Computed values

TlSeS(021) (C2, #5) | r²SCAN+rVV10 | surface energy σ 0.30 J/m2
Bi5S7(201) (C2/m, #12) | r²SCAN+rVV10 | surface energy σ 0.29 J/m2
PdNb2(010) (Fmmm, #69) | r²SCAN | surface energy σ 2.26 J/m2
Ru7Mo(10-10) (P-6m2, #187) | r²SCAN | surface energy σ 2.99 J/m2
kyanite (Al2SiO5), (101) slab | r²SCAN+rVV10 | surface energy σ 1.71 J/m2
ZrSc3O(001) (P4/mmm, #123) | r²SCAN+rVV10 | surface energy σ 1.35 J/m2
BaZr(AsO4)2 (C2/m), (101) surface | r²SCAN+rVV10 | surface energy σ 0.73 J/m2
Hf4AlP (I422), (211) surface | r²SCAN | surface energy σ 2.09 J/m2